| crystal | symmetry | system | functional | remark | result |
|---|---|---|---|---|---|
| rock-salt ZrN | Fm-3m | Sb at the Zr position, 1 in 16 | DFT (r2SCAN) | - | average DOS within approximately ±0.4 eV of the Fermi level 0.304 states/eV per atom |
| trigonal iridium mercury oxide Ir2HgO6 | P-31m | neutral Hg on the Ir site, 27-atom cell | DFT (r2SCAN) | doubtful | average DOS within approximately ±0.4 eV of the Fermi level 0.515 states/eV per atom; spin polarisation in the vicinity of the Fermi level 5.82 %; net spin magnetization integrated over the cell 0.973 μB; largest atomic spin magnetic moment 0.878 μB |
| rhombohedral Fe5Co3 intermetallic | R-3m | Zn at the Fe position (next to 5 Co and 3 Fe), 1 in 20 | DFT (PBEsol) | - | average DOS within approximately ±0.4 eV of the Fermi level 0.658 states/eV per atom; spin polarisation in the vicinity of the Fermi level -22.43 %; net spin magnetization integrated over the cell 68.68 μB; largest atomic spin magnetic moment 2.735 μB |
| orthorhombic Ca2Ni2Zn intermetallic | Immm | neutral vacancy on the Ni sublattice, 40-atom cell | r²SCAN+rVV10 | - | average DOS within approximately ±0.4 eV of the Fermi level 0.526 states/eV per atom |
| cubic ZrNbMoIr intermetallic | F-43m | Sn at the Nb position, 25% Sn | vdW-DF3-opt2 | - | average DOS within approximately ±0.4 eV of the Fermi level 0.437 states/eV per atom |
| Co3Pd4Ni | P-6m2 | Ag substituting for Pd (site 2 of 2), 25% Ag | DFT (r2SCAN) | - | average DOS within approximately ±0.4 eV of the Fermi level 0.902 states/eV per atom; spin polarisation in the vicinity of the Fermi level -67.29 %; net spin magnetization integrated over the cell 7.576 μB; largest atomic spin magnetic moment 2.157 μB |
| orthorhombic calcium copper oxide CaCu2O3 | Pmmn | Rh at the Cu position, 25% Rh | rev-vdW-DF2 | - | average DOS within approximately ±0.4 eV of the Fermi level 0.428 states/eV per atom |
| orthorhombic Ta3Ag2 intermetallic | Fmmm | - | hybrid DFT (HSE06) | - | average DOS within approximately ±0.4 eV of the Fermi level 0.482 states/eV per atom |
| NbMnAu2 | P4/mmm | neutral Au vacancy, 32-atom cell | DFT (PBEsol) | - | average DOS within approximately ±0.4 eV of the Fermi level 0.747 states/eV per atom; net spin magnetization integrated over the cell 0.000 μB; largest atomic spin magnetic moment 3.833 μB |
| Hf3PdNiAuAl3 | P3 | neutral Hf vacancy, 27-atom cell | hybrid DFT (HSE06) | - | average DOS within approximately ±0.4 eV of the Fermi level 0.420 states/eV per atom |
| tetragonal Sc2IrAl intermetallic | P4/mmm | neutral vacancy on the Sc sublattice, 32-atom cell | vdW-DF2 | - | average DOS within approximately ±0.4 eV of the Fermi level 0.532 states/eV per atom |
| Fe3C-type Pt3Si | - | Ge at the Si position, 1 in 8 | DFT (PBEsol) | - | average DOS within approximately ±0.4 eV of the Fermi level 0.301 states/eV per atom |
| Ta2NbO6 | P42/mnm | - | hybrid DFT (HSE06) | doubtful: a missing or small moment may come from starting with too little spin, or none | average DOS within approximately ±0.4 eV of the Fermi level 0.222 states/eV per atom |
| monoclinic Ni5S5O3 | Cm | - | hybrid DFT (HSE06) | - | average DOS within approximately ±0.4 eV of the Fermi level 0.358 states/eV per atom |
| tetragonal molybdenum ruthenium silicide MoRu3Si2 | P4/mmm | Pt at the Ru position (13-fold site), 1 in 12 | hybrid DFT (HSE06) | - | average DOS within approximately ±0.4 eV of the Fermi level 0.244 states/eV per atom |
| cubic yttrium indium oxide Y6In2O | Fm-3m | neutral vacancy on the In sublattice, 36-atom cell | DFT (LDA) | - | average DOS within approximately ±0.4 eV of the Fermi level 0.964 states/eV per atom |
| monoclinic nickel thallium lead oxide NiTl2PbO6 | C2 | neutral vacancy on the O sublattice (site 2 of 3), 30-atom cell | DFT (PBEsol) | doubtful: the cell isn't fully relaxed | average DOS within approximately ±0.4 eV of the Fermi level 0.297 states/eV per atom; spin polarisation in the vicinity of the Fermi level -9.59 %; net spin magnetization integrated over the cell 2.048 μB; largest atomic spin magnetic moment 1.372 μB |
| tetragonal Ti2Ni2Ga intermetallic | P4/mbm | neutral Ti on the Ga site, 30-atom cell | HSEsol | - | average DOS within approximately ±0.4 eV of the Fermi level 0.523 states/eV per atom |
| tetragonal CaMnAsH | P4/nmm | - | SOGGA | - | average DOS within approximately ±0.4 eV of the Fermi level 0.639 states/eV per atom; spin polarisation in the vicinity of the Fermi level -3.37 %; largest atomic spin magnetic moment 3.245 μB |
| cubic calcium silver nitride Ca6Ag16N | Im-3m | neutral Ag self-interstitial, 46-atom cell | DFT (PBEsol) | - | average DOS within approximately ±0.4 eV of the Fermi level 0.364 states/eV per atom |
| tetragonal ordered TaW0.5Mo1.5N2 | P4mm | O at the N position (site 2 of 4), 1 in 16 | r²SCAN+rVV10 | - | average DOS within approximately ±0.4 eV of the Fermi level 0.306 states/eV per atom |
| C54 TiSi2 | Fddd | - | WC | - | average DOS within approximately ±0.4 eV of the Fermi level 0.362 states/eV per atom |
| Ta3B2 | P4/mbm | Ni substituting for Ta (6-fold site), 1 in 18 | DFT (PBEsol) | - | average DOS within approximately ±0.4 eV of the Fermi level 0.368 states/eV per atom |
| MgMoPt6 | P4/mmm | In substituting for Mg, 1 in 4 | DFT (PBEsol) | - | average DOS within approximately ±0.4 eV of the Fermi level 0.696 states/eV per atom |
| tetragonal zirconium rhodium platinum silicide Zr2RhPt3Si4 | P-4m2 | neutral vacancy on the Si sublattice (site 3 of 3), 40-atom cell | hybrid DFT (HSE06) | - | average DOS within approximately ±0.4 eV of the Fermi level 0.261 states/eV per atom |
| tetragonal Cu14ZnIn intermetallic | P4/mmm | neutral interstitial H, 32-atom cell | hybrid DFT (HSE06) | - | average DOS within approximately ±0.4 eV of the Fermi level 0.210 states/eV per atom |
| tetragonal barium iron phosphide BaFeP | P4/nmm | - | HSE12s | - | average DOS within approximately ±0.4 eV of the Fermi level 0.598 states/eV per atom |
| cubic calcium lanthanum selenide CaLa3Se4 | Pm-3m | neutral La on the Ca site, 32-atom cell | DFT (r2SCAN) | - | average DOS within approximately ±0.4 eV of the Fermi level 0.532 states/eV per atom |
| monoclinic hafnium tantalum niobium carbide HfTa4Nb2C7 | C2/m | - | HSE12s | - | average DOS within approximately ±0.4 eV of the Fermi level 0.256 states/eV per atom |
| monoclinic barium silver phosphide Ba4AgP | P2/m | - | DFT (r2SCAN) | - | average DOS within approximately ±0.4 eV of the Fermi level 0.936 states/eV per atom |
| B1 CdSe | - | Bi at the Cd position, 1 in 16 | AM05 | - | average DOS within approximately ±0.4 eV of the Fermi level 0.087 states/eV per atom |
| orthorhombic Ti6TaCo5 intermetallic | Immm | neutral vacancy on the Co sublattice (site 1 of 3), 24-atom cell | DFT (r2SCAN) | - | average DOS within approximately ±0.4 eV of the Fermi level 0.741 states/eV per atom; spin polarisation in the vicinity of the Fermi level 19.85 %; net spin magnetization integrated over the cell 3.755 μB; largest atomic spin magnetic moment 1.148 μB |